p(2×2)-reconstructed Si(100) (initially bare, buckled dimers) after an uptake of 13.5 F atoms nm⁻², one impact of a neutral 25 eV He atom, normal incidence, impact parameters 0.72 Å to F (1.0 Å above the surface) and 1.81 Å to Si (0.2 Å below), slab at 0 K, depth measured from the topmost host atom, positive inward by r2SCAN molecular dynamics (remark: one trajectory, not a mean) => increase in potential energy at t = 77.1 fs 11.56 eV, increase in potential energy at t = 118.8 fs 11.22 eV, increase in potential energy at t = 242.7 fs 7.17 eV
hydroxylated monoclinic HfO2(001), with 7.6 bridging OH per nm², then modified (OH replaced by Br: 5.7 per nm²), recoil ejection of HfBr from the surface, single trajectory, E_recoil = 15.82 eV, HfBr with its bridging ligands kicked collectively along the outward normal, 4 Hf–O + 1 Hf–Br + 1 Br–Hf bonds to the surface, Hf depth 2.67 Å below the top atom, cell area 1.06 nm², 0 K by r2SCAN molecular dynamics (remark: may be off, as the trajectory didn't conserve energy well) => increase in potential energy at t = 167.8 fs 10.42 eV, increase in potential energy at t = 214.3 fs 10.02 eV, increase in potential energy at t = 274.3 fs 9.96 eV, increase in potential energy at t = 332.8 fs 10.01 eV, increase in potential energy at t = 424.3 fs 9.75 eV, increase in potential energy at t = 487.3 fs 10.62 eV